First-principles data

Compound  Symmetry  Theory  Calculated band gap [eV]
YSF  C2/m  BLYP  2.89